Computed values

gaseous SnCl2(py)⁻, doublet, anion of: dichloro(pyridine)tin / ωB97X-D3(BJ) / zero-point vibrational energy (ZPVE): 2.431 eV
gaseous Hf(NEt2)2, name: bis(diethylamido)hafnium / ωB97X-D3(BJ) / zero-point vibrational energy (ZPVE): 7.595 eV
gaseous GaH2(NiPr2)⁻, doublet, anion of: (diisopropylamido)dihydridogallium / ωB97X-D3(BJ) (remark: the ion is at best metastable) / zero-point vibrational energy (ZPVE): 5.618 eV
gaseous CuF(dmap), name: (1-dimethylamino-2-propoxo)fluorocopper / ωB97X-D3(BJ) / zero-point vibrational energy (ZPVE): 4.795 eV
gaseous AsHMe⁻, singlet, anion of: hydrido(methyl)arsenic / ωB97X-D3(BJ) / zero-point vibrational energy (ZPVE): 1.157 eV / lowest harmonic vibrational wavenumber: 204 cm-1 / highest vibrational frequency in the harmonic approximation: 3098 cm-1
gaseous GaMe2(AsH3), name: (arsine)dimethylgallium / ωB97X-D3(BJ) / zero-point vibrational energy (ZPVE): 2.599 eV
gaseous BOF2⁻, singlet, anion of: difluorooxoboron / ωB97X-D3(BJ) / zero-point vibrational energy (ZPVE): 0.320 eV
gaseous TaF5(NH3)⁺, doublet, in loosely held pieces, cation of: amminepentafluorotantalum / ωB97X-D3(BJ) / zero-point vibrational energy (ZPVE): 1.236 eV
gaseous P(NH2)3, name: triaminophosphine / ωB97X-D3(BJ) / zero-point vibrational energy (ZPVE): 2.212 eV
gaseous GeHMe2⁻, singlet, anion of: hydridodimethylgermanium / ωB97X-D3(BJ) / zero-point vibrational energy (ZPVE): 2.118 eV
gaseous SiMe2F2, name: difluorodimethylsilane / ωB97X-D3(BJ) / zero-point vibrational energy (ZPVE): 2.183 eV
gaseous MeSO3H⁺, doublet, cation of: methanesulfonic acid / ωB97X-D3(BJ) / zero-point vibrational energy (ZPVE): 1.638 eV
gaseous Mo(NtBu)2(NMe2), name: bis(tert-butylimido)(dimethylamido)molybdenum / ωB97X-D3(BJ) / zero-point vibrational energy (ZPVE): 9.174 eV
gaseous AlF3(NHMe2)⁺, doublet, in loosely held pieces, cation of: (dimethylamine)trifluoroaluminium / ωB97X-D3(BJ) / zero-point vibrational energy (ZPVE): 2.705 eV
gaseous Hf(OtBu)2⁺, doublet, cation of: bis(tert-butoxo)hafnium / ωB97X-D3(BJ) / zero-point vibrational energy (ZPVE): 6.887 eV
gaseous HfCl(NH2)2⁺, singlet, cation of: diamidochlorohafnium / ωB97X-D3(BJ) / zero-point vibrational energy (ZPVE): 1.405 eV / lowest harmonic vibrational wavenumber: 77 cm-1 / highest vibrational frequency in the harmonic approximation: 3606 cm-1
gaseous GeCl2Br2⁺, doublet, cation of: dibromodichlorogermane / ωB97X-D3(BJ) / zero-point vibrational energy (ZPVE): 0.135 eV / lowest harmonic vibrational wavenumber: 83 cm-1 / highest vibrational frequency in the harmonic approximation: 539 cm-1
gaseous Hf(iPr)Cl3⁺, doublet, cation of: trichloro(isopropyl)hafnium / ωB97X-D3(BJ) / zero-point vibrational energy (ZPVE): 2.566 eV
gaseous AlMe2(NHMe), name: dimethyl(methylamido)aluminium / ωB97X-D3(BJ) / zero-point vibrational energy (ZPVE): 3.429 eV
gaseous AsHF, name: fluorohydridoarsenic / ωB97X-D3(BJ) / zero-point vibrational energy (ZPVE): 0.232 eV
gaseous RuH2(CO)2⁺, doublet, rearranged, cation of: dicarbonyldihydridoruthenium / ωB97X-D3(BJ) / zero-point vibrational energy (ZPVE): 0.866 eV / lowest harmonic vibrational wavenumber: 84 cm-1 / highest vibrational frequency in the harmonic approximation: 2482 cm-1
gaseous GeCl(NMe2), name: chloro(dimethylamido)germanium / ωB97X-D3(BJ) / zero-point vibrational energy (ZPVE): 2.295 eV
gaseous Zn(tBu)⁺, singlet, cation of: (tert-butyl)zinc / ωB97X-D3(BJ) / zero-point vibrational energy (ZPVE): 3.289 eV
gaseous Si(NMe2)2(OH)⁺, singlet, cation of: bis(dimethylamido)(hydroxo)silicon / ωB97X-D3(BJ) / zero-point vibrational energy (ZPVE): 4.998 eV